Task: estimate the r2SCAN meta-GGA result for Rh2Sn [Pnma].
Answer: C44 80.6 GPa, C55 53.1 GPa and C66 69.8 GPa

Task: estimate the r2SCAN meta-GGA result for V5W4Fe [P4/mmm].
Answer: ρλ product along the least favorable axis 14.6 ×10⁻¹⁶ Ω m² and spin polarization of the current -12 %

Q: What does r2SCAN meta-GGA give for SrAuIn6 [P4/mmm]?
A: The C_abs/V of a small sphere in water (400–700 nm) is 11 μm²/μm³ and the C_abs/V of a small sphere in water (700–1350 nm) is 4.3 μm²/μm³.

Q: What does r2SCAN meta-GGA give for YRhSn2 [Cmcm]?
A: The L* (CIELAB colour) is 74, the CIELAB a* is 2, the colour coordinate b* is 4 and the colour coordinate C* (CIELAB) is 4.

Task: estimate the r2SCAN meta-GGA result for ZrTaAl [Imma].
Answer: absorptive part of the interband relative permittivity at 3 eV 14 and absorptive part of the interband relative permittivity at 5 eV 7.5

Q: What does r2SCAN meta-GGA give for YNi4Zn [Cmmm]?
A: The average volume of yttrium atoms by Bader partitioning is 14.4 Å³, the average volume of nickel atoms by Bader partitioning is 13.6 Å³ and the average volume of zinc atoms by Bader partitioning is 13.5 Å³.

Q: What does r²SCAN+rVV10 give for Rb4Ac3PuS8 [R-3m]?
A: The hull distance is 10 meV atom⁻¹, the cohesive energy is 4.81 eV/atom, the density is 5.02 g/cm3 and the formation enthalpy with spin-orbit coupling is -2.109 eV/atom.

Task: estimate the r²SCAN+rVV10 result for C13H8AuN3S2 [C2].
Answer: VB1–VB2 splitting 0.01 eV

Task: estimate the r2SCAN meta-GGA result for Hf2TiZn5 [I4/mmm].
Answer: ΔH_f -0.20 eV/atom

Task: estimate the r2SCAN meta-GGA result for NiRhPtSn [F-43m].
Answer: magnetization M 0.09 μB per atom

Q: What does r2SCAN meta-GGA give for Cu3Ag [C2/m]?
A: The absorptive part of the interband relative permittivity at 3 eV is 6.3 and the absorptive part of the interband relative permittivity at 5 eV is 5.2.

Task: estimate the r²SCAN+rVV10 result for sodium tin tribromide (NaSnBr3) [Cmc21].
Answer: ΔH_f -1.17 eV/atom